DFT results

Crystal & Space group & System & Method & Remark & Result \\
\hline
amorphous phase of In-Ga-Zn-O with 1:2:1 cation stoichiometry & - & O atom (neighbours Ga at 1.94 Å (which has 5 O), Zn at 2.09 Å (4 O), In at 2.23 Å (6 O), In at 2.38 Å (6 O)), quenched structure 7, no defects & LAK ΔSCF on r2SCAN geometries & not checked against measurements; a learned potential made the glass & core-level O 1s binding-energy shift (relative to its element's mean in the defect-free film) -0.73 eV \\
amorphous In-Ga-Zn oxide (In:Ga:Zn = 2:3:1) & - & O atom (bonded to 1 Ga and 2 Zn at 1.83 to 1.89 Å), defect-free, quenched sample 6 & LAK on r2SCAN geometries & such values missed their lab check; a learned potential made the glass & quadrupole coupling C_Q of ¹⁷O 4.37 MHz \\
Si(100)-(2×1) with Cl-saturated dimers (1 Cl on each dimer Si) & - & one impact of a neutral 25 eV He atom, 0° incidence (along the normal), aimed 0.1 Å from the top Si atom, passing an Cl 1.9 Å above the top at 0.75 Å and an Si at the top at 0.10 Å, slab temperature 0 K, depths from the uppermost host atom, positive into the slab & r2SCAN molecular dynamics & one trajectory, not a mean & distance from the projectile to its nearest atom (at 0.4 fs) 2.88 Å; distance from the projectile to its nearest atom (at 2.2 fs) 2.26 Å; distance from the projectile to its nearest atom (at 4.2 fs) 1.66 Å; distance from the projectile to its nearest atom (at 6.3 fs) 1.18 Å; distance from the projectile to its nearest atom (at 9 fs) 1.26 Å; distance from the projectile to its nearest atom (at 11.2 fs) 1.86 Å \\
breaking of the Si–N bond by two molecules of aqueous HF in a Si(NH$_{2}$)$_{2}$(OH)-N(SiH$_{3}$)$_{2}$ cluster representing silicon nitride & - & 3 extra explicit H2O, [preassociated etchant] = 1 M, associative mechanism & B3LYP-D4/C-PCM & this method missed its lab check; probably overstates the barrier, as another protonated group would leave first; ωB97M-V's Si-N barriers are far below those from measured etch rates & Gibbs energy rise at 25 °C (between the two points that set ωB97M-V's barrier) 70.3 kJ/mol \\
gas-phase ligand exchange between Ir(acac)(CO)$_{2}$ and AlH(CH$_{3}$)$_{2}$ yielding IrH(CO)$_{2}$ and Al(acac)(CH$_{3}$)$_{2}$ & - & acac: acetylacetonate & ωB97M-V//ωB97X-D3(BJ) & not checked against measurements; a lower saddle may exist & transition-state enthalpy at 298 K (relative to the separated reactants, singlet path, step 1 of 2) -61.4 kJ/mol \\
w-aluminum nitride & - & V$_{N}$-H$_{i}$ complex, charge -1, C1 but nearly Cs symmetry, local vibrational mode: the 2nd highest of 3 & r2SCAN meta-GGA & - & isotope shift of the harmonic wavenumber (D in place of the defect's H) -331.4 cm-1; harmonic H/D wavenumber ratio (D in place of the defect's H) 1.342 \\
isolated Pt atom on a single MoSe$_{2}$ layer & - & - & rev-vdW-DF2 & the same calculation in r2SCAN+rVV10 missed its lab check on metal adatoms & adsorption energy from the free atom (negative if bound) -2.939 eV \\
the reaction Ru(CH2CHCHCH2)(PhEt)* → Ru(CH2CHCHCH2)* + PhEt* on Ru(10-15) precovered with 5.9 CO per nm² & - & 1.69 nm² cell, PhEt: ethylbenzene & RPBE//rev-vdW-DF2 & the clean surface's value is doubtful; the saddle is mainly another motion than the bond's breaking & energy of the transition state less that on the clean surface, both relative to the gas 1.75 eV \\
zinc blende ZnO co-doped with 8.33% Na and 8.33% Ga on the cation sites & - & zero stress, one Zn$_{40}$Na$_{4}$Ga$_{4}$O$_{48}$ special quasirandom structure (SQS) & HSE06 on r2SCAN+rVV10 geometries & not checked against measurements & highest filled level relative to the wurtzite phase's (aligned at the anions) 0.04 eV; lowest empty level relative to the wurtzite phase's (aligned at the anions) -0.07 eV \\
wurtzite gallium nitride & - & Cd$_{Ga}$-Mn$_{Ga}$ complex, charge 0, spin 3/2, about Cs symmetry, nucleus: Ga with 4 N at 1.94 to 1.97 Å, 3.17 Å from the atom with the most spin, mean of 2 alike & PBEsol on HSE06 geometries & - & quadrupole coupling eQVzz/h of ⁶⁹Ga 7.71 MHz; net spin on the atom (in its Voronoi cell) 0.008 electrons \\
protonolysis reaction GeCl$_{3}$F(g) + HF(g) → GeCl$_{2}$F$_{2}$(g) + HCl(g) & - & - & ωB97X-D3(BJ) & - & Ge-Cl distance (reacting bond in the first reactant) 2.10 Å; Ge-Cl Mayer bond order (reacting bond in the first reactant) 1.13; Hirshfeld charge on the Ge in the first reactant 0.49 e; H-F distance (reacting bond in the second reactant) 0.93 Å; H-F Mayer bond order (reacting bond in the second reactant) 0.97 \\
amorphous ternary oxide containing indium and gallium in a mole ratio of 2 to 1 & - & O atom (bonded to 3 In; 3.78 Å from the defect) at interstitial H (charge +1; as a hydroxyl; nearest metals In at 2.5 Å, In at 2.5 Å, In at 2.6 Å, In at 2.9 Å and Ga at 3.0 Å) & r2SCAN meta-GGA & not checked against measurements; a learned potential made the glass; without the cell's charged background, about 0.2 eV higher per unit of positive charge; with the core hole its sign may differ & initial-state O 1s binding-energy shift (relative to its element's mean in the defect-free film) -0.49 eV; initial-state O 1s binding-energy shift (relative to the same atom without the defect) 0.10 eV \\
OH-terminated amorphous Ta$_{2}$O$_{5}$ (4.7 OH nm⁻²) & - & C atom (in C9H24N3Zr; bonded to 2 H, N and C; one of 3 alike) of the adsorbed product of the step O-H* + Zr(NEtMe)4 → O-Zr(NEtMe)3* + HNEtMe, surface concentration Γ = 0.79 nm⁻² & r2SCAN on r2SCAN+rVV10 geometries & one small patch, and a learned potential made the glass; the surface is metastable, as it has a lower form; the product may have lower forms & Bader charge of C (ground state) 0.37 e; Bader charge of C (with the core hole, counting its charge) -0.76 e; adsorbate's gain of Bader electrons with the core hole (which overstates the charge transfer) 0.10; range of the initial-state C 1s shifts over the like atoms (highest less lowest) 0.15 eV \\
amorphous In-Ga-Zn oxide (In:Ga:Zn = 3:2:1) & - & In atom (bonded to 6 O at 2.09 to 2.28 Å), defect-free, quenched sample 8 & r2SCAN with semicore states & such values missed their lab check, which had only other elements; a learned potential made the glass & quadrupole coupling C_Q of ¹¹⁵In -203 MHz \\
OH-terminated amorphous SiO$_{2}$ (4.1 OH nm⁻²) & - & reaction O-H* + O-SiHMe(OEt)* → (O)2SiHMe* + EtOH (later ligand exchange; following O-H* + SiHMe(OEt)2 → O-SiHMe(OEt)* + EtOH; the grafted Si is bonded to one O of the surface), in-plane supercell area of 1.45 nm² & transition-state theory on r2SCAN+rVV10 & this method missed its lab check on barriers; one patch of a glass that a learned potential made; the reference surface relaxed to a lower form & log10 of the rate constant of crossing the barrier in s⁻¹ (100 °C) -5.8; log10 of the rate constant of crossing the barrier in s⁻¹ (200 °C) -2.1; log10 of the rate constant of crossing the barrier in s⁻¹ (300 °C) 0.3; log10 of the rate constant of crossing the barrier in s⁻¹ (400 °C) 2.0 \\
β-Si3N4 & P63/m & Ti on Si's site next to a vacancy of N, on the N site with 3 Si neighbours at a mean 1.73 Å, net spin 0 μB at charge -1 and 1 μB at charge -2, in a metastable form at charge -2 & HISS & - & mass-weighted displacement ΔQ between the charge states (-1/-2) 1.04 amu^½ Å; largest displacement of an atom between the charge states (-1/-2) 0.09 Å \\
InGaZnO$_{4}$ (R3m) containing 1.4×10²¹ cm⁻³ of Pb_In defects (11.1% of In sites) & - & crystal with separate Ga and Zn layers, neutral dopants in a periodic supercell, undoped r2SCAN lattice parameters, without SOC & TASK on r2SCAN geometries & not checked against measurements; the conduction band edge is ill-defined & shift on doping of the lowest level into which the conduction band edge splits (minority spin) -0.871 eV; spectral weight of the lowest level into which the conduction band edge splits (minority spin) 52 %; shift on doping of the second-lowest level into which the conduction band edge splits (minority spin) 0.686 eV; spectral weight of the second-lowest level into which the conduction band edge splits (minority spin) 47 % \\
Zr diffusion along the Σ11 symmetric tilt grain boundary of fcc Al with boundary plane (113) and tilt axis [1$\bar{1}$0] & - & - & RPBE & the same calculation in r2SCAN missed its lab check & activation energy including any defect formation (along [1-10]) 1.40 eV; activation energy including any defect formation (along [33-2]) 1.90 eV; activation energy in the easiest direction minus the bulk's -0.37 eV; activation energy in the easiest direction minus the bulk's, plus the segregation energy -0.70 eV \\
elementary step H$_{2}$O$_{2}$* → OOH* + H* on EtCp-covered Ir(111) (1.9 EtCp nm⁻²) & - & in-plane cell area 1.61 nm² & optB88-vdW//rev-vdW-DF2 & the same calculation in rev-vdW-DF2 missed its lab check on clean surfaces' barriers; any barrier to entering the layer is left out & energy of the transition state relative to the gas-phase reactant -0.37 eV \\
3C-SiC & F-43m & Cu on Si's site, 3C polytype, charge +1, spin 1, about C3v symmetry, nucleus: C with 4 Si at 1.89 Å, 4.73 Å from the atom with the most spin, mean of 3 alike & PBEsol on HSE06 geometries & - & isotropic ¹³C hyperfine coupling a 2.51 MHz; axial ¹³C hyperfine coupling b (A∥ = a + 2b) 1.45 MHz; net spin on the atom (in its Voronoi cell) 0.024 electrons \\
pre-reactive complex for the oxidative addition reaction MoCl$_{4}$ + SiHCl$_{3}$ → MoH(SiCl$_{3}$)Cl$_{4}$ in the gas phase & - & 2S+1 = 3 & ωB97M-V//ωB97X-D3(BJ) & not checked against measurements & enthalpy at 298 K relative to the separated reactants -13.1 kJ/mol \\
molybdenum disulfide (MoS$_{2}$) & - & struck S lattice atom, 2H stacking, PKA with 3 bonded Mo, 150-atom cell, 0 K, lattice from r2SCAN+rVV10, launched along [0.8 -1 0.2 -0.14] (60° from a bonded neighbour), path 1.4 Å from the S atom 2.8 Å in front, one trajectory with 13.1 eV recoil energy & r2SCAN molecular dynamics & - & potential energy over the perfect crystal's (at 3.82 fs) 0.63 eV; potential energy over the perfect crystal's (at 5.12 fs) 1.07 eV; potential energy over the perfect crystal's (at 7.79 fs) 2.16 eV; potential energy over the perfect crystal's (at 12.08 fs) 3.99 eV; potential energy over the perfect crystal's (at 18.51 fs) 5.90 eV; potential energy over the perfect crystal's (at 27.61 fs) 6.84 eV \\
Zn_Al near the a-Al$_{2}$O$_{3}$/a-InGaZn$_{4}$O$_{7}$ interface & - & site in the amorphous Al$_{2}$O$_{3}$ film, 1.9 Å off interface 2, CN = 5 (O) & HISS & one site in one model; a metastable level in HSE06; the glass itself may hold the carrier; not converged with the cell's size; the same calculation in HSE06 missed its lab check & transition level above valence band of amorphous InGaZn4O7 (0/-1) 0.91 eV \\
intermediate of the AlCl2(H2O)-NHAl(OH)2(H2O) + H3PO4 reaction (AlN cluster model, Al–N cleavage, in water) & - & 3 further explicit waters, etchant at 1 mol/L, a path on which the metal first binds the new group; at this point: with the bond whole and a new group other than water on the metal & ωB97M-V/SMD//B3LYP-D4 & - & Al-N Wiberg bond order (bond to the leaving group) 0.41; intrinsic atomic orbital charge on the central Al 1.18 e; intrinsic atomic orbital charge on the leaving N -1.04 e \\